First-principles data

CuAlHfS<sub>4</sub> [Imma] (at 600 K) was studied in r2SCAN, where its phonon frequency below which 50% of the heat is carried equals 38 cm⁻¹ and its phonon frequency below which 90% of the heat is carried equals 128 cm⁻¹.
Within HSE06 + spin-orbit coupling, free carriers (electrons) in Ba<sub>2</sub>YGaTe<sub>5</sub> [Cmc2<sub>1</sub>] is found to have an absolute Seebeck coefficient S(T = 300 K) at doping level N = 1e+18 cm⁻³ of -359 μV K⁻¹, an absolute Seebeck coefficient S(T = 300 K) at doping level N = 1e+19 cm⁻³ of -180 μV K⁻¹ and an absolute Seebeck coefficient S(T = 300 K) at doping level N = 1e+20 cm⁻³ of -65 μV K⁻¹.
Within r²SCAN + spin-orbit coupling, electrons in Mg3N2 [Ia-3] is found to have an absolute Seebeck coefficient S(T = 900 K) at doping level N = 1e+18 cm⁻³ of -443 μV K⁻¹, an absolute Seebeck coefficient S(T = 900 K) at doping level N = 1e+19 cm⁻³ of -250 μV K⁻¹ and an absolute Seebeck coefficient S(T = 900 K) at doping level N = 1e+20 cm⁻³ of -94 μV K⁻¹.
Within r²SCAN + spin-orbit coupling, free carriers (electrons) in BiCu<sub>2</sub>AlSe<sub>4</sub> [I-42m] (remark: The undoped crystal's own electrons and holes change the coefficient by 10 μV/K or more up to 10¹⁹ per cm³ at 300 K, up to 10²⁰ at 600 K and up to 10²⁰ at 900 K, and the second set's often at heavier doping and lower temperature too. Those values, of which some even have their sign reversed, hang on the gap, and on giving electrons and holes the same relaxation time. r2SCAN usually makes a gap too narrow. HSE06 gives these bands a gap of 0.38 eV) is found to have a peak thermoelectric power factor per relaxation time at 600 K for a thermopower magnitude of 100 μV/K or more of 12 ×10¹⁰ W/(m K² s).
Within r²SCAN and r²SCAN+rVV10, ZnInAlTe3Se [P1] is found to have a refractive index for light polarized at θ = 57° from z and φ = −131° from x of 2.722, a refractive index for light polarized at θ = 33° from z and φ = 44° from x of 2.786 and a refractive index for light polarized at θ = 88° from z and φ = 137° from x of 2.849.
C<sub>8</sub>H<sub>10</sub>Br<sub>2</sub>MnN<sub>4</sub>O<sub>2</sub> [C2/c] was studied in r²SCAN+rVV10, where its mean vibrational wavenumber of the Mn sublattice equals 170 cm⁻¹, its mean vibrational wavenumber of the C sublattice equals 879 cm⁻¹, its mean vibrational wavenumber of the O sublattice equals 321 cm⁻¹, its mean vibrational wavenumber of the N sublattice equals 736 cm⁻¹, its mean vibrational wavenumber of the H sublattice equals 1653 cm⁻¹ and its mean vibrational wavenumber of the Br sublattice equals 85 cm⁻¹.
BiMnS<sub>2</sub>Cl [Pnma] (at 300 K) was studied in r2SCAN, where its median heat-carrier speed in the most thermally conductive direction equals 1.4 km/s and its median lifetime of heat-carrying phonons along the direction of highest thermal conductivity equals 6.9 ps.
SiAs<sub>4</sub>Se<sub>8</sub> [F-43m] was studied in r²SCAN+rVV10, where its F<sub>vib</sub>(50 K) equals 26 meV atom⁻¹, its F<sub>vib</sub>(100 K) equals 21 meV atom⁻¹, its F<sub>vib</sub>(200 K) equals -3 meV atom⁻¹, its F<sub>vib</sub>(298 K) equals -38 meV atom⁻¹, its F<sub>vib</sub>(600 K) equals -189 meV atom⁻¹ and its F<sub>vib</sub>(1000 K) equals -449 meV atom⁻¹.
CsPb(CO3)F [P-6m2] was studied in r2SCAN (remark: signs depend on the cell's orientation), where its NLO coefficient d22 equals 8.06 pm/V.
Within r²SCAN+rVV10, ordered Cd<sub>0.8</sub>Zn<sub>0.2</sub>Se [R3m] is found to have a max. phonon frequency of 232 cm⁻¹, a highest zone-center longitudinal optical phonon frequency of 232 cm⁻¹, an average phonon wavenumber of 128 cm⁻¹, a Debye temperature from the mean phonon frequency of 246 K, a widest gap in the phonon density of states of 0 cm⁻¹ and an E<sub>ZPE</sub> of 23.9 meV atom⁻¹.
Within r2SCAN, K2Ti4O9 [C2/m] (at 600 K) is found to have a κ<sub>L</sub>,a of 0.97 W/(m·K), a b-direction phonon thermal conductivity k<sub>ph</sub> of 2.6 W/(m·K) and a lattice thermal conductivity along the c axis of 1.7 W/(m·K).
Electrons in YCu3S3 [P-31m] was studied in HSE06 + spin-orbit coupling, where its (PF/τ)_max (300 K) equals 16 ×10¹⁰ W/(m K² s), its (PF/τ)_max (600 K) equals 45 ×10¹⁰ W/(m K² s) and its (PF/τ)_max (900 K) equals 68 ×10¹⁰ W/(m K² s).
YP<sub>5</sub>O<sub>14</sub> [C2/c] (at 600 K) was studied in r2SCAN, where its phonon thermal conductivity equals 1.3 W/(m·K), its isotope-pure lattice thermal conductivity (LTC) equals 1.3 W/(m·K), its κ<sub>lat</sub> (grain size 100 nm) equals 1.2 W/(m·K), its thermal diffusivity due to phonons equals 0.49 mm²/s, its isochoric heat capacity per unit volume equals 2.70 MJ/(m³ K) and its heat-capacity-weighted anharmonic linewidth-to-frequency ratio in percent equals 6.3.
Within r²SCAN + spin-orbit coupling, ordered In<sub>1.5</sub>Ga<sub>0.5</sub>F<sub>3</sub> [Fmmm] (remark: The undoped crystal's own electrons and holes change the coefficient by 10 μV/K or more up to 10¹⁸ per cm³ at 900 K, and the second set's often at heavier doping and lower temperature too. Those values hang on the gap, and on giving electrons and holes the same relaxation time. r2SCAN usually makes a gap too narrow. HSE06 gives these bands a gap of 1.83 eV) is found to have an intrinsic charge-carrier density (n<sub>i</sub>, 900 K) of 5.6e+16 per cm³.
ZrMoO<sub>4</sub> [I4<sub>1</sub>/amd] was studied in r²SCAN+U, where its B equals 270 GPa.
Within r²SCAN+rVV10, Rb2MgTe2 [Ibam] (at 300 K) is found to have a median phonon group velocity (heat-carrying modes, minimum-κ direction) of 0.90 km/s and a median lifetime of phonons carrying heat along the worst-conducting direction of 7.3 ps.